Calculated properties

Ca1 Ge2 Ir2 [No. 129] by r2SCAN -> interband contribution to ε$_{2}$ at 3 eV 9.9, interband contribution to ε$_{2}$ at 5 eV 6.0
I6 In1 Rh1 [No. 5] by r2SCAN shifted to the HSE06 gap+SOC -> refractive index extrapolated to infinite wavelength 2.54, ε$_{∞}$ 6.47, n(589 nm) 3.14, long-wavelength birefringence 0.098, birefringence Δn at 589 nm 0.208, lowest photon energy with direct absorption coefficient α$_{dir}$ ≥ 1 μm⁻¹ 2.21 eV
Br1 Dy1 Mo1 O4 [No. 2] by r2SCAN -> ⟨V$_{Bader}$⟩(Dy) 13.9 Å^3, ⟨V$_{Bader}$⟩(Mo) 10.7 Å^3, ⟨V$_{Bader}$⟩(O) 15.8 Å^3, ⟨V$_{Bader}$⟩(Br) 35.2 Å^3
Ag2 Cl8 Li1 Np1 [No. 10] by r2SCAN+rVV10 -> abs(m$_{spin}$) on Ag (SOC) 0.21 μ_B, abs(m$_{spin}$) on Np (SOC) 2.67 μ_B, net spin magnetisation including spin-orbit coupling 1.87 μB per formula unit
Ba3PdPt [C2/m] by r2SCAN -> volume-specific absorption cross-section σ$_{abs}$/V of a small sphere in H₂O (400–700 nm) 24 μm²/μm³, volume-specific absorption cross-section σ$_{abs}$/V of a small sphere in H₂O (700–1350 nm) 11 μm²/μm³
LaAgSi2 [Cmcm] by r2SCAN -> optical dielectric constant (real part, 633 nm) 1.1, dielectric loss factor ε″ at 633 nm wavelength 17
NaLi2TiF8 [P2/m] by r2SCAN shifted to the HSE06 gap -> lowest photon energy with direct absorption coefficient α$_{dir}$ ≥ 1 μm⁻¹ 4.21 eV, theoretical onset–gap separation (E$_{onset}$ − E$_{gap}$) 0.09 eV, lowest photon energy with direct absorption coefficient α$_{dir}$ ≥ 10 μm⁻¹ 5.59 eV, direct-transition absorption coefficient α(589 nm) 0.00 per μm, maximum theoretical PV efficiency for a 0.5-micrometer-thick absorber (direct absorption only) 0.0 %
Cu1 N2 S1 Ti4 [No. 187] by r2SCAN -> formation energy from the elements -1.35 eV/atom
C$_{15}$H$_{18}$O$_{2}$S [No. 4] by r2SCAN+rVV10 -> effective hole mass parallel to b 2.7 m_0, hole mass along the a-axis 7.4 m_0
Ni4 Sc1 Si2 [No. 136] by r2SCAN -> absolute value of the nuclear quadrupole coupling constant of nickel 6.62 MHz, highest pure quadrupole resonance frequency of nickel 3.48 MHz, electric field gradient (EFG) V$_{zz}$ at silicon nuclei 1.73 ×10²¹ V/m², η$_{Q}$(Si) 0.43
Ir1 La1 Sn1 [No. 189], Sn-119 Moessbauer spectrometry by r2SCAN -> isomer shift at Sn nuclei (CaSnO$_{3}$ or SnO$_{2}$ standard) 1.76 mm/s, QS(Sn) 0.77 mm/s, electric field gradient (EFG) V$_{zz}$ at tin nuclei -9.21 ×10²¹ V/m², η$_{Q}$(Sn) 0.16
Mg3 N4 U1 [No. 139] by r2SCAN shifted to the HSE06 gap -> n(E ⊥ c) at 589 nm 2.58, refractive index at 589 nm for light polarized along c 2.64
elpasolite Cs$_{2}$NaLaCl$_{6}$ by HSE06 -> theoretical VBM–CBM gap 6.52 eV
In1 Pd9 V2 [No. 123] by r2SCAN -> ⟨V$_{Bader}$⟩(V) 10.1 Å^3, ⟨V$_{Bader}$⟩(Pd) 16.2 Å^3, ⟨V$_{Bader}$⟩(In) 14.6 Å^3
Bi1 Na3 O3 [No. 217] by r2SCAN -> K/G 1.56, speed of sound (longitudinal) 4.14 km/s, v$_{t}$ 2.43 km/s, Debye sound velocity v$_{D}$ 2.70 km/s, T$_{D}$ 320 K, amorphous limit of the lattice thermal conductivity 0.79 W m-1 K-1
AgCuSO4 [I-4] by HSE06 -> theoretical smallest direct gap 2.59 eV, theoretical band gap in the presence of spin-orbit coupling 2.12 eV